First-principles data

Calculations on MgCdZn₄S₂Se₄ (P1) with hybrid DFT (HSE06) yield a crystal density of 4.601 g/cm3, a mean nearest-neighbour distance of 2.421 angstrom, a lattice parameter along the a axis of 7.005 angstrom, a cell parameter along the b axis of 7.005 angstrom, a cell length c of 7.011 angstrom and a mean nearest-neighbour (NN) distance of magnesium for a coordination number of 4 of 2.537 angstrom.
With DFT (PBEsol), we obtain for Ca3Pt3NiPd2Ge6 (F222) a crystal density of 8.638 g/cm3, a mean nearest-neighbour distance of 2.580 angstrom, a lattice parameter along the a axis of 6.000 angstrom, a cell parameter along the b axis of 10.07 angstrom, a cell length c of 17.98 angstrom and a mean nearest-neighbour (NN) distance of palladium for a coordination number of 4 of 2.521 angstrom.